DFT results

PBEsol (partly with r2SCAN force constants) + T-matrix and Boltzmann transport gives a Ta dopant on a Ga site in GaAs (defect charge +2, carrier-phonon scattering not included) (remark: the same calculation in r2SCAN missed its lab check on dopants that give free carriers; the defect's scattering is probably a little low; from a small supercell, whose images affect the defect strongly) a defect concentration for a 10% reduction in lattice thermal conductivity at 300 K of 5e+18 cm^-3 and a defect concentration for a 50% reduction in lattice thermal conductivity at 300 K of 8.7e+19 cm^-3.